DFT results

With r2SCAN+rVV10, we obtain for Cl2 precursor or reactant on an unpassivated α-Al2O3(0001) surface (coverage 0.73 per nm², reacted: split into Cl (on O) and Cl (on Al), 1 Cl-Cl bond opened) (remark: not checked against measurements; other products may be lower) an E_ads for reactive adsorption from the gas phase (negative if exothermic) of -0.97 eV. With ωB97M-V/SMD//B3LYP-D4 with 12 explicit outer waters, we obtain for aqueous [Mg(HO2)(H2O)5]⁺ (octahedral, singlet, ligand bound by 1 O, protonated at O; ligand, in any protonation state: peroxide) a total intrinsic atomic orbital (IAO) charge on the outer waters of 0.32 e. With DFT-r2SCAN, we obtain for an In atom (bonded to 5 O; to 6 O without the defect; 3.02 Å from the defect) at an O vacancy (charge 0; the missing O was bonded to 4 In; nearest metals In at 1.9 Å, In at 2.1 Å, In at 2.3 Å, In at 3.0 Å and Ga at 3.2 Å) in amorphous InGaO_x (In/Ga = 3/1) (remark: not checked against measurements; a learned potential made the glass; it may ionize in a larger cell; with the core hole its sign may differ) an initial-state In 1s core-level binding energy shift relative to the In average in the defect-free film of -0.04 eV and an initial-state indium 1s core-electron binding energy minus that of the same atom without the defect of 0.00 eV. With DFT (LDA), we obtain for Ca2ZrO4 in the Ruddlesden-Popper structure ((001) film at 0% biaxial strain, space group Pbca, the ideal Ruddlesden-Popper cell's axes a ≤ b) (remark: not checked against measurements) an a-axis lattice constant of 4.006 Å, a unit-cell edge length b of 4.006 Å, a c-axis lattice constant of 11.616 Å, a V/Z of 93.18 Å3 and a mean interoctahedral B–X–B bond angle of 146.3 deg. With DFT-r2SCAN, we obtain for a N_C-N_i pair in 4H-SiC (P6_3mc) (4H polytype, charge 0, Cs symmetry, atom: the other of the defect's two N, with 1 N and 2 Si as neighbours) a largest wavenumber from the one-atom partial Hessian (rest of the lattice frozen) of 990 cm-1, a second-highest vibrational wavenumber from the single-atom partial Hessian (all other atoms frozen) of 916 cm-1 and an Einstein-oscillator wavenumber ν̃_E for one atom vibrating along its axis of smallest force constant in an otherwise rigid lattice of 340 cm-1. Calculations on the gas-phase reaction Rh(EtCp)(cod) → RhH(cod) + cyclo[C(CHCH3)CHCHCHCH] (cod: 1,5-cyclooctadiene) with ωB97M(2)//PBE0-D3(BJ) (remark: the same calculation in ωB97M-V missed its lab check on main-group barriers; the saddle lies below the separated products) yield an activation enthalpy of an individual reaction step at 298 K of 339.3 kJ/mol. With one-shot HSE06 on r2SCAN+rVV10 orbitals and geometries, we obtain for a free-standing (101) film of 5 cation layers cut from tetragonal (P42/nmc) HfO2 (indexed on a 3.6 × 3.6 × 5.2 Å cell, at -1.5% biaxial strain, bare) (remark: this method missed its lab check; the k-mesh can miss a band edge) an IE from the bulk valence band edge (two-face mean) of 8.46 eV. Calculations on tetragonal (P4mm) BaTiO3(001) sandwiched between RuO2-terminated SrRuO3(001) electrodes under short-circuit conditions (21 cation planes thick, ending in BaO, cubic perovskite SrRuO3 strained to fit the film, abrupt single-domain model) with PBEsol on r2SCAN+rVV10 geometries (remark: the same calculation in r2SCAN+rVV10 missed its lab check; sensitive to spin; a band edge is near the Fermi level in r2SCAN+rVV10, so carriers may spill into the film; includes any change in the interface's bonding) yield a Φn(P away from electrode) − Φn(P toward electrode) of 0.76 eV. Calculations on a neutral Ta atom interacting with a neutral Re atom in vacuum (lowest electronic state found, head-on collision, by centre-of-mass energy) with scalar-relativistic ωB97M-V (remark: not checked against measurements) yield a classical turning point at 300 eV of 0.976 Å, a classical turning point at 1000 eV of 0.756 Å and a classical turning point at 3000 eV of 0.577 Å. Calculations on the gas-phase reaction [Mo(NH2)4]2 → 2 Mo(NH2)4 with a collision-limit estimate on ωB97M(2)//PBE0-D3(BJ) (remark: not checked against measurements; the functionals disagree widely) yield a common logarithm of an upper bound on the high-pressure-limit rate constant in s⁻¹ at 200 °C of -9.5, a common logarithm of an upper bound on the high-pressure-limit rate constant in s⁻¹ at 300 °C of -4.3 and a common logarithm of an upper bound on the high-pressure-limit rate constant in s⁻¹ at 400 °C of -0.7. With HSE06 on r2SCAN geometries, we obtain for an In atom (bonded to 6 O; 3.75 Å from the defect) at an O vacancy (charge 0; the missing O was bonded to 2 In and 1 Ga; nearest metals In at 1.7 Å, In at 1.8 Å, Ga at 2.4 Å, Ga at 3.5 Å and In at 3.7 Å) in melt-quenched amorphous InGaZnO4 (quench rate 270 K/ps) (remark: such values missed their lab check, which had only other elements; a learned potential made the glass; includes a lasting rearrangement of the glass) a quadrupole coupling constant C_Q of ¹¹⁵In of 213 MHz. Calculations on the reaction C4H7O* → C3H7* + CO* at a full inhibitor layer of butanoic acid (bound by nPrCOOH → C4H7O* + O* + ½ H2; 4.0 per nm²) on bare tungsten(110) (1.48 nm² cell) with transition-state theory on rev-vdW-DF2//r2SCAN+rVV10 (remark: r2SCAN+rVV10 missed its lab check on layers' densities and losses) yield an Arrhenius activation energy of the forward reaction at 250 °C of 1.73 eV, a log10 of the forward rate coefficient in s⁻¹ at 250 °C of -3.5 and a log10 of forward reaction events per site per second at 250 °C, disregarding the reverse reaction of -3.5.